DFT results

r2SCAN predicts that Ba2O6TaTl [Fm-3m, #225] (remark: without LO-TO splitting) has a highest-frequency Γ mode without LO–TO splitting of 807 cm⁻¹.

PET-OMat-S (machine-learned potential) predicts that Cd2Hg2ZnSe5 [R3m] (+2.4% biaxial strain in the (10-10) plane) (remark: without LO-TO splitting) has a highest-frequency Γ mode without LO–TO splitting of 194 cm⁻¹.

r2SCAN gives CdMgO6Zn4 [Pmm2, #25] (remark: without LO-TO splitting) a highest-frequency Γ mode without LO–TO splitting of 612 cm⁻¹.

PBEsol gives FNPbSnSr6 [F-43m, #216] (in the Ca6SnPbNF lattice) (remark: without LO-TO splitting) a highest-frequency Γ mode without LO–TO splitting of 461 cm⁻¹.